We ran ωB97X-D3(BJ) on gaseous HfH2F⁺ (singlet, cation of: fluorodihydridohafnium) and found that its hafnium–hydrogen distance (centre to ligand) is 1.791 Å, its Hf–F separation is 1.826 Å, its F–Hf–H valence angle is 103 deg and its H-Hf-H bond angle is 104 deg. We ran ωB97X-D3(BJ) on gaseous HfH2F2 (name: difluorodihydridohafnium) and found that its hafnium–hydrogen distance (centre to ligand) is 1.849 Å, its hafnium–fluorine distance (centre to ligand) is 1.894 Å, its F-Hf-F bond angle is 113 deg, its smallest fluorine–hafnium–hydrogen angle is 108 deg, its θ_max(F–Hf–H) is 109 deg and its H-Hf-H bond angle is 109 deg. We ran ωB97X-D3(BJ) on gaseous HfH2Cl2 (name: dichlorodihydridohafnium) and found that its hafnium–hydrogen distance (centre to ligand) is 1.836 Å, its hafnium–chlorine distance (centre to ligand) is 2.319 Å, its Cl-Hf-Cl bond angle is 116 deg, its Cl–Hf–H valence angle is 108 deg and its H-Hf-H bond angle is 108 deg. When gaseous HfHF2 (name: difluorohydridohafnium) is calculated with ωB97X-D3(BJ), the Hf–H separation is 1.872 Å, the hafnium–fluorine distance (centre to ligand) is 1.909 Å, the F-Hf-F bond angle is 124 deg and the F–Hf–H valence angle is 118 deg. We ran ωB97X-D3(BJ) on gaseous HfH2Cl (name: chlorodihydridohafnium) and found that its hafnium–hydrogen distance (centre to ligand) is 1.879 Å, its Hf–Cl separation is 2.335 Å, its Cl–Hf–H valence angle is 121 deg and its H-Hf-H bond angle is 118 deg. We ran ωB97X-D3(BJ) on gaseous HfH2F2⁻ (doublet, anion of: difluorodihydridohafnium) and found that its hafnium–hydrogen distance (centre to ligand) is 1.925 Å, its hafnium–fluorine distance (centre to ligand) is 1.970 Å, its F-Hf-F bond angle is 131 deg, its F–Hf–H valence angle is 99 deg and its H-Hf-H bond angle is 136 deg. When gaseous HfH(NMe2)3 (name: tris(dimethylamido)hydridohafnium) is calculated with ωB97X-D3(BJ), the hafnium–hydrogen distance (centre to ligand) is 1.896 Å, the hafnium–nitrogen distance (centre to ligand) is 2.027 Å, the H–Hf–N valence angle is 108 deg and the N-Hf-N bond angle is 111 deg. We ran ωB97X-D3(BJ) on the gas-phase reaction Hf(CH3O)3Cp + SiH(NH2)3 → HfH(CH3O)3 + Si(NH2)3(cyclo[CHCHCHCHCH]) (second reactant: a molecular model of a hydride on nitride; surface modeled: silicon nitride) and found that its Hf–H internuclear separation for the new bond in the first-listed product is 1.87 Å, its Mayer bond order of the new Hf-H bond in the first product is 0.95, its Hirshfeld stockholder charge on the first product's hafnium atom is 0.79 e, its length of the newly formed Si–C bond in the second product is 1.91 Å, its Mayer bond order (MBO) of the newly formed Si–C bond in the second product is 0.92 and its q(Si) (Hirshfeld, second product) is 0.45 e. We ran ωB97X-D3(BJ) on the gas-phase reaction HfI4 + SiH(NH2)3 → HfHI3 + SiI(NH2)3 (second reactant: a molecular model of a hydride on nitride; surface modeled: silicon nitride) and found that its Hf–H internuclear separation for the new bond in the first-listed product is 1.82 Å, its Mayer bond order of the new Hf-H bond in the first product is 0.99 and its Hirshfeld stockholder charge on the first product's hafnium atom is 0.46 e. We ran ωB97X-D3(BJ) on the gas-phase ligand exchange HfCl4 + SiH(CH3)3 → HfHCl3 + SiCl(CH3)3 and found that its Hf–H internuclear separation for the new bond in the first-listed product is 1.83 Å, its Mayer bond order of the new Hf-H bond in the first product is 0.98, its Hirshfeld stockholder charge on the first product's hafnium atom is 0.66 e, its length of the newly formed Si–Cl bond in the second product is 2.08 Å, its Mayer bond order (MBO) of the newly formed Si–Cl bond in the second product is 1.09 and its q(Si) (Hirshfeld, second product) is 0.39 e.